Computed values

tetragonal Cs2LiScSb2 (P-4m2, No. 115); r2SCAN; ΔE$_{f}$: -0.85 eV atom⁻¹
Al$_{3}$TlTe$_{5}$ (Cc, monoclinic); r2SCAN; ΔE$_{f}$: -0.55 eV atom⁻¹
YGdS$_{3}$ (Cmcm, orthorhombic); r2SCAN+rVV10; ΔE$_{f}$: -2.39 eV atom⁻¹
Sr2CuGe2O7 (C2/c); r2SCAN; ΔE$_{f}$: -2.17 eV atom⁻¹
orthorhombic CuZnI3 (C222_1, No. 20); r2SCAN+rVV10; ΔE$_{f}$: -0.47 eV atom⁻¹
AlN; PBE; ΔE$_{f}$: -1.37 eV atom⁻¹; vs experimental value: formation enthalpy = -76.5 kcal/mol (298 K)
RbTl4F5 (I4/mmm); HSEsol; ΔE$_{f}$: -1.86 eV atom⁻¹
stibivanite (VSb$_{2}$O$_{5}$) (C2/c, monoclinic); r2SCAN+U; ΔE$_{f}$: -1.84 eV atom⁻¹